When monoclinic Nb₂PtS₅ (space group C2/m) is calculated with r2SCAN, the formation energy is -1.03 eV per atom.
When monoclinic Ba₃Pd₄Sn₂ (space group C2/m) is calculated with r2SCAN, the formation energy is -0.69 eV per atom.
We ran r2SCAN on tetragonal CsRbMgF₄ (space group I4mm) and found that its formation energy is -3.35 eV per atom.
When orthorhombic K₃AuH₄ (space group Pmmn) is calculated with r2SCAN, the formation energy is -0.27 eV per atom.